amorphous In-Zn oxide (In:Zn = 1:3), O atom (bonded to 1 In and 2 Zn; 3.21 Å from the defect) at an O vacancy holding one H (charge +1; as H on metal; the missing O was bonded to 1 In and 3 Zn; nearest metals Zn at 2.0 Å, Zn at 2.1 Å, In at 2.4 Å, Zn at 2.8 Å and Zn at 3.4 Å) by r²SCAN (remark: such values missed their lab check; a learned potential made the glass) → quadrupole coupling C_Q of ¹⁷O 4.37 MHz, field-gradient asymmetry η 0.09
amorphous In-Ga-Zn-O (In:Ga:Zn = 3:2:1), O atom (bonded to 1 In, 1 Ga and 1 Zn; to 1 In, 1 Ga and 2 Zn without the defect; 3.30 Å from the defect) at an O vacancy with one H 2.4 Å away (charge -1; as H on metal; the missing O was bonded to 1 In, 1 Ga and 2 Zn; the metals nearest to the vacant site are In at 1.7 Å, In at 1.9 Å, Ga at 2.5 Å, In at 2.5 Å and In at 3.4 Å) by HSE06 on r²SCAN geometries (remark: such values missed their lab check; a learned potential made the glass; it may ionize in a larger cell; metals trap two of the electrons, and in HSE06 such forms are almost never as stable as charge +1) → quadrupole coupling C_Q of ¹⁷O -4.18 MHz